DFT results

1. InAlP2 (space group P-4m2), interstitial Co: r2SCAN meta-GGA Bader charge of the Co atom in charge state +2 0.57 e, Bader charge of the Co atom in charge state +1 0.34 e, Bader charge of the Co atom in charge state 0 -0.01 e, Bader charge of the Co atom in charge state -1 -0.26 e
2. GaN, In atom occupying a Ga lattice site next to a missing Ga atom, charge -2, spin 1/2, about Cs symmetry, nucleus: Ga with 4 N at 1.93 to 1.96 Å, 3.02 Å from the atom with the most spin: r2SCAN on HSE06 geometries (remark: the isotropic part lacks core polarization; in a test radical the isotropic part was over 25% off the all-electron value) isotropic hyperfine parameter a(⁶⁹Ga) -8.25 MHz, Ga-69 dipolar hyperfine constant A_dip (A∥ = A_iso + 2A_dip) 0.17 MHz
3. non-crystalline Ga-Zn oxide of metal composition Ga:Zn = 5:1, Ga atom (bonded to 5 O; to 6 O without the defect; 1.98 Å from the defect) at an O vacancy (charge +2; the missing O was bonded to 3 Ga; nearest metals Ga at 2.0 Å, Ga at 2.1 Å, Ga at 2.7 Å, Ga at 2.9 Å and Ga at 3.3 Å): LAK on r2SCAN geometries (remark: such values missed their lab check; a learned potential made the glass; includes a lasting rearrangement of the glass) ⁷¹Ga quadrupole coupling C_Q (eQV_zz/h) -17.7 MHz
4. equilibrium [TeO(C2O4)(OH)3]⁻(aq) + H2O ⇌ [TeO(C2O4)(OH)4]²⁻(aq) + H⁺(aq), ligand, in any protonation state: oxalate: ωB97M-V/SMD//B3LYP-D4 with 12 explicit outer waters (remark: this method missed its lab check; the method's mean absolute error on like measurements is 1.6 log units) acidity constant pK_a at 25 °C 5.2, standard molar Gibbs energy of reaction at 25 °C 29.7 kJ mol⁻¹
5. alpha-quartz GeO2, S atom occupying an O lattice site, charge +1, spin 1/2, about C1 symmetry, nucleus: O with 2 Ge at 1.73 to 1.75 Å, 3.02 Å from the atom with the most spin: HSE06 hybrid DFT (remark: a lower, rearranged state exists) isotropic ¹⁷O hyperfine constant A_iso -4.82 MHz, axial component of the ¹⁷O hyperfine tensor, (A∥ − A_iso)/2 -5.34 MHz, electric quadrupole interaction constant eQV_zz/h of O-17 -7.32 MHz, asymmetry parameter η 0.53, Voronoi spin population of the atom 0.029 electrons, PAW-sphere s spin population of the atom 0.001 electrons
6. amorphous SiO2 with 4.1 OH per nm², band of the bend of OH bonded to Si (one mode per cell) at the reacting site before the step O-H* + (O)2MoCl3* → (O)3MoCl2* + HCl (earlier: MoCl5 binds at O-H and loses Cl as HCl, then the grafted group loses Cl as HCl to another O-H), 1.5 nm² cell: rev-vdW-DF2 (remark: not checked against measurements; one small patch, and a learned potential made the glass) infrared intensity I⊥ (per cell, field perpendicular to the surface plane) 22 km/mol
7. amorphous oxide with a metal composition of In:Ga:Zn = 2:1:3, O atom (bonded to 2 In, 1 Ga and 1 Zn; 2.73 Å from the defect) at an O vacancy holding one H (charge +1; as H on metal; the missing O was bonded to 4 In; nearest metals In at 2.1 Å, In at 2.2 Å, In at 2.4 Å, In at 2.7 Å and Zn at 3.0 Å): LAK on r2SCAN geometries (remark: such values missed their lab check; a learned potential made the glass) ¹⁷O C_Q 2.71 MHz
8. H loss from adsorbed Si2H6 to give SiH3SiH2* and H* on the Co/Si termination of CoSi(100) after preadsorption of 4.3 PF3/nm², 1.17 nm² cell: rev-vdW-DF2 (remark: not checked against measurements) reaction energy with each species adsorbed separately 0.02 eV
9. non-crystalline Ga-Zn oxide of metal composition Ga:Zn = 1:1, Ga atom (bonded to 4 O at 1.82 to 1.88 Å) (the highest in coupling of 3 such), defect-free, quenched sample 5: LAK on r2SCAN geometries (remark: such values missed their lab check; a learned potential made the glass) ⁷¹Ga quadrupole coupling C_Q (eQV_zz/h) 9.3 MHz
10. Al(CH3CH(CH2)CH3)F(ads) → AlF(ads) + CH3CH(CH2)CH3(ads) on D0₂₃ ZrAl3(110) (Al-terminated): r2SCAN+rVV10//rev-vdW-DF2 (remark: this method puts whole depositions too far uphill) reaction energy with each species adsorbed separately 0.57 eV
11. Cl_i in a-In-Ga-Zn-O (In:Ga:Zn = 1:1:2), mean over sites: HISS + transition-state theory with r2SCAN prefactors (remark: a learned potential made the glass; not checked against measurements; a lower hop is often missed; one hop doesn't show how mobile it is) log₁₀ of the minimum-barrier Cl site-to-site hop rate (per s), charge -1, at 100 °C -8.7, log₁₀ of the minimum-barrier Cl site-to-site hop rate (per s), charge -1, at 250 °C -2.5, log₁₀ of the minimum-barrier Cl site-to-site hop rate (per s), charge -1, at 400 °C 1.0
12. near-interface Si dangling bond (back bonds to two Si, one O) with Cl added, HfO2/SiO2 on Si(001), 0.5 Å into the Si from interface 4, the lower (001) face of Si against SiO2: HSE06 hybrid DFT (remark: one site in one model; shallow levels aren't counted; a lower structure may be missing) thermodynamically stable charge state across the entire band gap of Si 0.00 e